Calculated properties

| compound | symmetry | method | result |
|---|---|---|---|
| trigonal CHf4In2N | P-3m1, #164 | r²SCAN | CIELAB lightness L* 77; CIE a* -1; CIE 1976 b* coordinate -1; C*ab 2 |
| tetragonal CeO4SrV | I4mm, #107 | r2SCAN+U | formation energy per atom -3.20 eV per atom |